Simulation summary

r2SCAN+rVV10 predicts that ZrCl₄ adsorbed on silicon (100)-(2×1) terminated with one Br per dimer atom (molecular adsorbate, areal density 0.85 nm⁻²) has a shortest nonbonded distance from Zr of the adsorbed species to Br of the substrate surface of 3.76 angstrom and a largest Zr-Cl bond length change, adsorbed minus free molecule of 0.011 angstrom.
RPBE on rescaled r2SCAN geometries predicts that He migration by the interstitial mechanism in IrO2 (space group P42/mnm) (remark: not checked against measurements) has a classical energy barrier to three-dimensional migration (no ZPE) of 1.49 eV and an energy barrier to diffusion in 3D with zero-point vibrational energy from r2SCAN of 1.52 eV.
HSE06 gives Sn substituting for Ga near the a-HfO₂/a-InGaZnO₄ interface (1.1 Å into the amorphous InGaZnO4 from interface 1, at a site bonded to 5 O, Fermi level at the VBM of amorphous InGaZnO4, against grey Sn and α-Ga) (remark: one site in one model; a lower state of another sort isn't counted; a hybrid's energy for a metal is a doubtful reference; not checked against measurements) a defect formation energy in charge state +1 of -1.56 eV.
HSE06 gives a Si-on-Zr substitution neighboring a Hf-on-Zr substitution in monoclinic ZrO₂ (charge -1, spin 1/2, about C1 symmetry, nucleus: Hf with 7 O at 2.04 to 2.26 Å, part of the defect, 3.45 Å from the atom with the most spin) (remark: the isotropic part lacks core polarization) a smallest-magnitude principal value of the ¹⁷⁷Hf hyperfine tensor of 13.6 MHz, an intermediate-magnitude principal value of the ¹⁷⁷Hf hyperfine tensor of 14.0 MHz and a largest-magnitude principal value of the ¹⁷⁷Hf hyperfine tensor of 16.8 MHz.